Simulation summary

Compound	Space group	Case	Method	Remark	Result
S7Sc5	C2/m	-	r2SCAN	-	incompressibility 90 GPa
As2Ca2Mg2O	C2/m	-	r2SCAN, averaged at 300 K, over all directions	-	average effective mass of holes 0.49 m_e
N2SrTh	R-3m	-	r2SCANh	-	atomic volume 18.2 Å^3/atom
GaO3Sc	Pnma	-	DD-r2SCANH with spin-orbit coupling	-	energy by which the lowest direct gap exceeds the band gap with the DD-r2SCANH functional 0.00 eV
Be2Mn	P6_3/mmc	-	r2SCAN	-	incompressibility 104 GPa
Nd2Pb5Rh3	Cmc2_1	-	r2SCAN	-	crystallographic density D_x 11.57 g/cm³; energy relative to competing phases -13 meV per atom; total density of states (TDOS) at E_F 0.55 per eV per atom
Mg9V10O24	P-1	-	r2SCAN+U	-	shear modulus μ 75 GPa; modulus of elasticity 196 GPa
Bi3La4	I-43d	-	r2SCAN+rVV10, quasi-harmonic to first order	-	r2SCAN thermal pressure coefficient at 300 K 1.60 MPa/K; Grüneisen parameter γ at 300 K (r2SCAN+vdW) 1.30; mean linear thermal expansivity at 300 K calculated with r2SCAN including London dispersion 10.5 ×10⁻⁶ K⁻¹
In3Rh2Ti3	P-62m	(11-20) facet	r2SCAN	-	surface energy 1.62 J m-2
S3Sb4Se3	R3m	-	HSE06+D3	-	atomic volume 24.2 Å^3/atom
GeS2Y3	P-3m1	-	r2SCAN	-	shear modulus μ 53 GPa; modulus of elasticity 130 GPa
CuRhZr	P4/nmm	(110) facet	r2SCAN	-	surface energy 1.60 J m-2
BeK2Se2	Ibam	(010) facet	r2SCAN	-	ionization potential 3.52 eV
cubic antiperovskite AsMg3N	-	-	r2SCAN	-	crystallographic density D_x 3.60 g/cm³; energy relative to competing phases -32 meV per atom
YTa2Ru3	P4/mmm	-	r2SCAN	-	shear modulus μ 87 GPa; modulus of elasticity 225 GPa
Ca2TeS	R3m	temperature: 300, grain: 20, mass of: S, mass: 79.0	Boltzmann equation in r2SCAN+rVV10, with S's mass set to 79	-	relative coherence contribution to the lattice thermal conductivity at 300 K (BTE, r2SCAN, one element's mass changed) 2.37 %; relative weight of four-phonon processes in the scattering of heat-conducting phonons at 300 K after changing the mass of one atomic species (r2SCAN Boltzmann transport) 11.4 %; phonon mean free path at 50% cumulative lattice thermal conductivity at 300 K (BTE, r2SCAN, one element's mass changed) 10.4 nm; lattice thermal conductivity along the a axis at 300 K from the Boltzmann transport equation in r2SCAN with the atomic mass of one element changed 2.85 W/m-K; r2SCAN lattice thermal conductivity κ_lat in the b direction at 300 K from the Boltzmann transport equation with one element's mass altered 2.85 W/m-K; c-axis lattice thermal conductivity at 300 K from the Boltzmann transport equation in r2SCAN with the atomic mass of one element altered 1.30 W/m-K
Ba2Cd3In	Cm	-	r2SCAN+rVV10, for the best-conducting or the mean polarisation	above a zero of ε1 at 0.39 eV that is too damped to count	lowest plasmon energy for the electric field along the most conductive direction or averaged over directions 8.29 eV
Ir2P2Tm	P4/nmm	-	phonons alone in r2SCAN, at 300 K	-	r2SCAN electron mean free path at 300 K 5.2 nm
In6Mg2Sn	P-1	(111) facet	r2SCAN	-	surface energy 0.40 J m-2
Al2MoTi3	P-3m1	-	r2SCAN, from the optical spectrum	-	intraband plasma energy ħω_p 1.71 eV
GeSr4Zn3	Amm2	-	r2SCAN	-	atomic volume 30.7 Å^3/atom
Ag2Se3	Fdd2	(111) surface	r2SCAN+rVV10	-	surface energy 0.35 J m-2
MgHgTe2	R3m	-	Boltzmann equation in r2SCAN+rVV10	-	fraction of the phonon thermal conductivity carried by interband tunneling at 300 K (r2SCAN BTE) 5.48 %; max-to-min anisotropy ratio of the phonon thermal conductivity at 300 K from r²SCAN BTE calculations 1.57; worst-direction phonon thermal conductivity k_ph at 300 K (Boltzmann transport, r2SCAN) 1.13 W/m-K; mean relative phonon linewidth at 300 K (BTE, r2SCAN) 5.80 %; average κ_lat (r2SCAN+vdW, 300 K) 1.6 W/m-K
ScTaOs2	Fm-3m	-	r2SCAN	-	shear modulus μ 136 GPa; modulus of elasticity 345 GPa